{"formula": "LiGe2", "sg": "R-3m, #166", "case": "+3% uniaxial strain parallel to [0001]", "xc": "PET-MAD-S 1.6 (machine-learned potential)", "atomic volume [A^3/atom]": 20.6}
{"formula": "Zr2Ru3CoSi2Ge", "sg": "Amm2", "xc": "HSE", "atomic volume [A^3/atom]": 14.8}
{"formula": "Pd2Au2In3Sn", "sg": "Pmm2, #25", "xc": "PET-OMat-S (machine-learned potential)", "atomic volume [A^3/atom]": 20.5}
{"formula": "C24H15F6O8PS8", "sg": "P-1, #2", "xc": "HSE06+D3", "atomic volume [A^3/atom]": 11.6}